Simulation summary

amorphous In-Zn mixed oxide with a molar In-to-Zn ratio of 1:2, Zn atom (bonded to 4 O; 3.72 Å from the defect) at interstitial H (charge -1; as H on metal; nearest metals Zn at 1.6 Å, Zn at 1.9 Å, In at 2.2 Å, Zn at 3.0 Å and In at 3.4 Å)
functional: DFT (r2SCAN)
remark: such values missed their lab check; a learned potential made the glass; usually not the lowest form at this charge
⁶⁷Zn NMR quadrupolar coupling parameter C_Q: 21.9 MHz
quadrupolar asymmetry parameter ηQ: 0.87

amorphous In-Zn mixed oxide with a molar In-to-Zn ratio of 2:1, Zn atom (bonded to 4 O; 3.60 Å from the defect) at an O vacancy with one H 3.7 Å away (charge -1; as H on metal; the missing O was bonded to 1 In and 2 Zn; the metals nearest to the vacant site are Zn at 1.7 Å, In at 1.8 Å, Zn at 1.8 Å, Zn at 3.0 Å and In at 3.4 Å)
functional: LAK on r2SCAN geometries
remark: such values missed their lab check; a learned potential made the glass; it may ionize in a larger cell; metals trap two of the electrons, and in HSE06 such forms are almost never as stable as charge +1
⁶⁷Zn NMR quadrupolar coupling parameter C_Q: -29.2 MHz

amorphous Ga-Zn mixed oxide with a molar Ga-to-Zn ratio of 1:5, Zn atom (bonded to 3 O; to 4 O without the defect; 1.63 Å from the defect) at an O vacancy (charge 0; the missing O was bonded to 1 Ga and 3 Zn; nearest metals Zn at 1.5 Å, Zn at 1.6 Å, Zn at 1.6 Å, Ga at 2.6 Å and Zn at 3.2 Å)
functional: HSE06 on r2SCAN geometries
remark: such values missed their lab check; a learned potential made the glass
⁶⁷Zn NMR quadrupolar coupling parameter C_Q: 20.1 MHz

amorphous Ga-Zn mixed oxide with a molar Ga-to-Zn ratio of 1:2, Zn atom (bonded to 4 O; 3.86 Å from the defect) at an O vacancy holding one H (charge +1; as H on metal; the missing O was bonded to 4 Zn; nearest metals Zn at 1.7 Å, Zn at 2.0 Å, Zn at 2.2 Å, Zn at 2.7 Å and Zn at 3.2 Å)
functional: DFT (r2SCAN)
remark: such values missed their lab check; a learned potential made the glass
⁶⁷Zn NMR quadrupolar coupling parameter C_Q: 32.3 MHz
quadrupolar asymmetry parameter ηQ: 0.77

amorphous In-Ga-Zn oxide (In:Ga:Zn = 2:3:1), Zn atom (bonded to 4 O at 1.89 to 2.14 Å), defect-free, quenched sample 8
functional: LAK on r2SCAN geometries
remark: such values missed their lab check; a learned potential made the glass
⁶⁷Zn NMR quadrupolar coupling parameter C_Q: 26.8 MHz

amorphous In-Ga-Zn oxide (In:Ga:Zn = 2:1:3), Zn atom (bonded to 4 O; 3.83 Å from the defect) at an O vacancy (charge +2; the missing O was bonded to 1 In, 1 Ga and 2 Zn; nearest metals Zn at 2.1 Å, Zn at 2.3 Å, In at 2.4 Å, Ga at 2.4 Å and Zn at 3.3 Å)
functional: DFT (r2SCAN)
remark: such values missed their lab check; a learned potential made the glass
⁶⁷Zn NMR quadrupolar coupling parameter C_Q: 21.9 MHz
quadrupolar asymmetry parameter ηQ: 0.64

amorphous In-Zn oxide (In:Zn = 1:5), Zn atom (bonded to 4 O and 1 H; to 4 O without the defect; 2.12 Å from the defect) at an O vacancy with one H 2.7 Å away (charge -1; as H on metal; the missing O was bonded to 4 Zn; the metals nearest to the vacant site are Zn at 1.6 Å, Zn at 1.7 Å, Zn at 1.7 Å, Zn at 2.8 Å and Zn at 3.1 Å)
functional: HSE06 on r2SCAN geometries
remark: such values missed their lab check; a learned potential made the glass; metals trap two of the electrons, and in HSE06 such forms are almost never as stable as charge +1
⁶⁷Zn NMR quadrupolar coupling parameter C_Q: 29.6 MHz

amorphous In-Zn mixed oxide with a molar In-to-Zn ratio of 1:3, Zn atom (bonded to 4 O at 1.94 to 2.07 Å) (the higher in coupling of 2 such), undefected host, quenched structure no. 5
functional: LAK on r2SCAN geometries
remark: such values missed their lab check; a learned potential made the glass
⁶⁷Zn NMR quadrupolar coupling parameter C_Q: 29.5 MHz

amorphous In-Zn mixed oxide with a molar In-to-Zn ratio of 1:1, Zn atom (bonded to 4 O at 1.96 to 2.04 Å), undefected host, quenched structure no. 6
functional: LAK on r2SCAN geometries
remark: such values missed their lab check; a learned potential made the glass
⁶⁷Zn NMR quadrupolar coupling parameter C_Q: 16.1 MHz

amorphous In-Ga-Zn-O (In:Ga:Zn = 3:1:1), Zn atom (bonded to 4 O; 2.78 Å from the defect) at interstitial H (charge -1; as H on metal; nearest metals Zn at 1.7 Å, In at 1.8 Å, Zn at 2.8 Å, Ga at 3.1 Å and In at 3.2 Å)
functional: DFT (r2SCAN)
remark: such values missed their lab check; a learned potential made the glass; usually not the lowest form at this charge
⁶⁷Zn NMR quadrupolar coupling parameter C_Q: 34.0 MHz
quadrupolar asymmetry parameter ηQ: 0.41

a-InGaZnO₄ (low density, 4.75 g/cc), Zn atom (bonded to 4 O; 3.14 Å from the defect) at an O vacancy (charge 0; the missing O was bonded to 2 In and 1 Ga; nearest metals Ga at 1.4 Å, In at 2.0 Å, In at 2.0 Å, Ga at 3.1 Å and Zn at 3.1 Å)
functional: HSE06 on r2SCAN geometries
remark: such values missed their lab check; a learned potential made the glass
⁶⁷Zn NMR quadrupolar coupling parameter C_Q: 26.7 MHz

amorphous Ga-Zn mixed oxide with a molar Ga-to-Zn ratio of 2:1, Zn atom (bonded to 4 O at 1.92 to 2.05 Å), undefected host, quenched structure no. 8
functional: LAK on r2SCAN geometries
remark: such values missed their lab check; a learned potential made the glass
⁶⁷Zn NMR quadrupolar coupling parameter C_Q: 24.6 MHz

amorphous In-Ga-Zn oxide (In:Ga:Zn = 4:2:3), Zn atom (bonded to 3 O and 1 H; to 4 O without the defect; 1.84 Å from the defect) at an O vacancy holding two H (charge 0; as two H on metals; the missing O was bonded to 1 In, 1 Ga and 2 Zn; nearest metals Ga at 1.6 Å, Zn at 1.9 Å, In at 2.5 Å, Zn at 2.7 Å and Zn at 3.4 Å)
functional: DFT (r2SCAN)
remark: such values missed their lab check; a learned potential made the glass
⁶⁷Zn NMR quadrupolar coupling parameter C_Q: -23.5 MHz
quadrupolar asymmetry parameter ηQ: 0.46

amorphous Ga-Zn oxide (Ga:Zn = 5:1), Zn atom (bonded to 5 O; to 4 O without the defect; 3.38 Å from the defect) at an O vacancy (charge +2; the missing O was bonded to 2 Ga and 1 Zn; nearest metals Zn at 2.2 Å, Ga at 2.4 Å, Ga at 2.9 Å, Zn at 3.3 Å and Ga at 3.3 Å)
functional: HSE06 on r2SCAN geometries
remark: such values missed their lab check; a learned potential made the glass; includes a lasting rearrangement of the glass
⁶⁷Zn NMR quadrupolar coupling parameter C_Q: 17.0 MHz

amorphous In-Ga-Zn-O (In:Ga:Zn = 1:1:4), Zn atom (bonded to 4 O; 3.67 Å from the defect) at an O vacancy (charge 0; the missing O was bonded to 1 In and 3 Zn; nearest metals Zn at 1.5 Å, Zn at 1.6 Å, Zn at 1.6 Å, In at 2.4 Å and Zn at 3.6 Å)
functional: LAK on r2SCAN geometries
remark: such values missed their lab check; a learned potential made the glass
⁶⁷Zn NMR quadrupolar coupling parameter C_Q: 15.1 MHz

amorphous In-Ga-Zn-O (In:Ga:Zn = 1:1:2), Zn atom (bonded to 4 O; 3.87 Å from the defect) at an O vacancy holding one H (charge -1; as H on metal; the missing O was bonded to 2 In and 2 Zn; nearest metals Zn at 1.9 Å, In at 2.1 Å, Zn at 2.7 Å, In at 3.0 Å and Ga at 3.2 Å)
functional: DFT (r2SCAN)
remark: such values missed their lab check; a learned potential made the glass; metals trap two of the electrons, and in HSE06 such forms are almost never as stable as charge +1; the sign means little, as η is near 1
⁶⁷Zn NMR quadrupolar coupling parameter C_Q: -10.7 MHz
quadrupolar asymmetry parameter ηQ: 0.99